DFT results

We ran r²SCAN on Mo5Si3 on Si(111), with segregated Hf and found that its interface energy is 0.89 J/m².

We ran r²SCAN on GdSi on CdZnTe2(001) and found that its interface energy is -0.43 J/m².

When Cu2As in contact with Ga2AsP(001) is calculated with r²SCAN, the interface energy is 0.45 J/m².

When Zn in contact with AlGaAs2(110) is calculated with r²SCAN, the interface energy is 0.74 J/m².